DFT results

formula & symmetry & method & remark & alloy formation enthalpy from the R-3 parent compounds MgSiO3 and MgGeO3 [meV/atom] \\
\hline
Mg2SiGeO6 & #146 & PBE & doubtful: it includes the strain energy of another functional's geometry & 6.196 \\